Computed values

ZrIn3 (I4/mmm)
functional: r2SCAN+rVV10
volume: 22 Å³ per atom

ZnTe:P (5% CdTe, [P] = 10^19.3 cm⁻³, growth temperature 1000 °C, anion share 0.4)
functional: HSE (33% exact exchange) defect energies in mass action
remark: in holes, at the solubility limit
log10 of the doping limit per cm³: 19.38

ZnBe2O3 (Cmc21), (150) surface
functional: DFT-r2SCAN
surface energy: 1.2 J/m²

BaCu2Te2 (Pnma)
functional: r2SCAN+rVV10
formation energy: -0.9 eV per atom